Computed values

Crystal  Case  Functional  Remark  Result
O-substituted C54-TiSi2(131) (one Ti site, 0.6 Å below the Si/Ti-terminated surface)  unit cell with a < b < c, O leaves the site during geometry optimization  rev-vdW-DF2  this method missed its lab check on pure metals; metastable, as the impurity lies lower away from the site  E_sub (O from H2O(g) − H2(g), Ti to Ti(s)) 1.27 eV; solute segregation energy (zero at the corresponding site 4.6 Å deep, negative where this site is more stable) -2.01 eV
In-doped Mo(100) (one substitutional dopant, site 1.4 Å below the surface)  -  r2SCAN+rVV10 on rescaled rev-vdW-DF2 geometries  the same calculation in rev-vdW-DF2 missed its lab check on pure metals  formation energy of substitutional In at the Mo site relative to InH3(g) − 3/2 H2(g) and Mo(s) -1.48 eV; solute segregation energy (zero at the corresponding site 4.6 Å deep, negative where this site is more stable) -0.69 eV
substitutional aluminum impurity on a host site 4.6 Å below the stepped (211) face of iridium  -  r2SCAN+rVV10 on rescaled rev-vdW-DF2 geometries  the same calculation in rev-vdW-DF2 missed its lab check on pure metals  reaction energy ΔE for host + Al(s) → Al-substituted host + Ir(s) -1.44 eV
Ni/Si-terminated NiSi(111) with one Si atom 2.5 Å below the surface replaced by Hf  shortest axis b, longest axis c  BEEF-vdW on rescaled rev-vdW-DF2 geometries  the same calculation in rev-vdW-DF2 missed its lab check on pure metals  reaction energy ΔE for host + Hf(s) → Hf-substituted host + Si(s) 0.08 eV; solute segregation energy (zero at the corresponding site 4.9 Å deep, negative where this site is more stable) -0.35 eV
Ta-doped Rh(100) (one substitutional dopant, site 1.8 Å below the surface)  -  r2SCAN+rVV10 on rescaled rev-vdW-DF2 geometries  the same calculation in rev-vdW-DF2 missed its lab check on pure metals  reaction energy ΔE for host + Ta(s) → Ta-substituted host + Rh(s) -2.52 eV; solute segregation energy (zero at the corresponding site 3.7 Å deep, negative where this site is more stable) -0.57 eV
Ga_Al in γ-TiAl(110) (Al termination, depth 2.7 Å)  indices in the basis of the four-atom cell's lattice vectors  RPBE on rescaled rev-vdW-DF2 geometries  the same calculation in rev-vdW-DF2 missed its lab check on pure metals  formation energy of substitutional Ga at the Al site relative to GaH3(g) − 3/2 H2(g) and Al(s) -1.23 eV; solute segregation energy (zero at the corresponding site 5.5 Å deep, negative where this site is more stable) 0.02 eV
Sb replacing one Rh atom at a depth of 0.8 Å in Si-terminated RhSi(011) (MnP structure)  indexed with b < a < c, Sb off-site after relaxation  r2SCAN+rVV10 on rescaled rev-vdW-DF2 geometries  the same calculation in rev-vdW-DF2 missed its lab check on pure metals  formation energy of substitutional Sb at the Rh site relative to SbH3(g) − 3/2 H2(g) and Rh(s) 0.26 eV
Zn_Al defect 4.1 Å beneath the Al/Co-terminated (110) surface of CoAl  -  r2SCAN+rVV10 on rescaled rev-vdW-DF2 geometries  the same calculation in rev-vdW-DF2 missed its lab check on pure metals; the slab may have a lower magnetic state  reaction energy ΔE for host + Zn(s) → Zn-substituted host + Al(s) 1.28 eV
F-doped Cu(100) (one substitutional dopant, site 5.4 Å below the surface)  -  BEEF-vdW on rescaled rev-vdW-DF2 geometries  the same calculation in rev-vdW-DF2 missed its lab check on pure metals  substitution energy of F for Cu (F referenced to gas-phase HF minus ½ H2, Cu to solid Cu) 1.70 eV
single Zn-for-Ir substitution 0.6 Å under the terminating Si plane of IrSi(011)  shortest axis b, longest axis c  RPBE on rescaled rev-vdW-DF2 geometries  the same calculation in rev-vdW-DF2 missed its lab check on pure metals  reaction energy ΔE for host + Zn(s) → Zn-substituted host + Ir(s) 0.80 eV
W in place of one Si atom in the top plane of the Si-terminated tetragonal WSi2(112) surface  -  r2SCAN+rVV10 on rescaled rev-vdW-DF2 geometries  the same calculation in rev-vdW-DF2 missed its lab check on pure metals  reaction energy ΔE for host + W(s) → W-substituted host + Si(s) 2.68 eV; solute segregation energy (zero at the corresponding site 4.4 Å deep, negative where this site is more stable) 0.15 eV
single F-for-Ni substitution 1.4 Å under the terminating Al plane of NiAl(100)  F does not stay on-site when relaxed  rev-vdW-DF2  this method missed its lab check on pure metals; the clean slab may be magnetic; metastable, as the impurity lies over 1 eV lower away from the site  formation energy of substitutional F on the Ni site, with μ_F from gas-phase HF − ½ H2 and μ_Ni from ferromagnetic bulk Ni 1.28 eV
Ta_Ni substitutional defect 4.4 Å beneath the Ni-terminated (100) surface of δ-Ni2Si  shortest axis b, longest axis c  r2SCAN+rVV10 on rescaled rev-vdW-DF2 geometries  the same calculation in rev-vdW-DF2 missed its lab check on pure metals; the clean slab may be magnetic; run without spin, though it may be magnetic  reaction energy for substituting Ta for Ni, consuming solid Ta and forming ferromagnetic solid Ni 1.16 eV
O in place of one Co atom 3.0 Å below the Co/Si-terminated CoSi(100) surface  O relaxes off the site  RPBE on rescaled rev-vdW-DF2 geometries  the same calculation in rev-vdW-DF2 missed its lab check on pure metals; the clean slab may be magnetic; run without spin, though it may be magnetic  formation energy of substitutional O from gaseous H2O, yielding H2 gas and ferromagnetic bulk Co 3.04 eV
single C-for-Ru substitution 1.3 Å under the terminating Al plane of RuAl(100)  C does not stay on-site when relaxed  RPBE on rescaled rev-vdW-DF2 geometries  the same calculation in rev-vdW-DF2 missed its lab check on pure metals  E_sub (C from CH4(g) − 2 H2(g), Ru to Ru(s)) 4.22 eV; solute segregation energy (zero at the corresponding site 4.3 Å deep, negative where this site is more stable) 0.06 eV
Ta in place of one Rh atom 4.3 Å below the Al/Rh-terminated RhAl(110) surface  -  rev-vdW-DF2  this method missed its lab check on pure metals  reaction energy ΔE for host + Ta(s) → Ta-substituted host + Rh(s) 3.56 eV
Ag-substituted tetragonal MoSi2(112) (Si-terminated, one Si → Ag, site depth 0.5 Å)  -  BEEF-vdW on rescaled rev-vdW-DF2 geometries  the same calculation in rev-vdW-DF2 missed its lab check on pure metals  reaction energy ΔE for host + Ag(s) → Ag-substituted host + Si(s) 0.54 eV; solute segregation energy (zero at the corresponding site 4.4 Å deep, negative where this site is more stable) -2.67 eV
Ge in place of one Ni atom 3.4 Å below the ferromagnetic Ni(100) surface  -  r2SCAN+rVV10 on rescaled rev-vdW-DF2 geometries  the same calculation in rev-vdW-DF2 missed its lab check on pure metals  reaction energy for substituting Ge for Ni, consuming solid Ge and forming ferromagnetic solid Ni -0.77 eV; solute segregation energy (zero at the corresponding site 5.2 Å deep, negative where this site is more stable) 0.05 eV
single Sb-for-Co substitution 0.7 Å under the terminating Si plane of CoSi2(111)  Sb does not stay on-site when relaxed  RPBE on rescaled rev-vdW-DF2 geometries  the same calculation in rev-vdW-DF2 missed its lab check on pure metals; the thin clean slab is slightly more stable with its upper planes slid  substitutional formation energy E_f (μ_Sb from gaseous SbH3 minus 3/2 H2, μ_Co from ferromagnetic solid Co) 0.02 eV
single B-for-Ta substitution 4.0 Å under the terminating Al plane of Al3Ta(110)  B does not stay on-site when relaxed  r2SCAN+rVV10 on rescaled rev-vdW-DF2 geometries  the same calculation in rev-vdW-DF2 missed its lab check on pure metals  formation energy of substitutional B at the Ta site relative to BH3(g) − 3/2 H2(g) and Ta(s) 2.60 eV
substitutional Ta on one Al site 4.0 Å below the Al-terminated Al3Ti(110) surface  -  RPBE on rescaled rev-vdW-DF2 geometries  the same calculation in rev-vdW-DF2 missed its lab check on pure metals  reaction energy ΔE for host + Ta(s) → Ta-substituted host + Al(s) 0.59 eV
Ru in place of one Ta atom 3.3 Å below the Si-terminated TaSi2(10-12) surface  -  BEEF-vdW on rescaled rev-vdW-DF2 geometries  the same calculation in rev-vdW-DF2 missed its lab check on pure metals  reaction energy ΔE for host + Ru(s) → Ru-substituted host + Ta(s) 0.39 eV; solute segregation energy (zero at the corresponding site 4.2 Å deep, negative where this site is more stable) -0.26 eV
K_Ru substitutional defect in amorphous Ru50Ta50  mean value over the sites sampled  DFT (r2SCAN)  not checked against measurements; a learned potential made the glass; only 2 sites gave a value  substitution energy relative to bulk K and bulk Ru 6.08 eV
Cl-doped Ru(10-10) (one substitutional dopant, site 4.6 Å below the surface)  -  rev-vdW-DF2  this method missed its lab check on pure metals  substitution energy of Cl for Ru (Cl referenced to gas-phase HCl minus ½ H2, Ru to solid Ru) 4.35 eV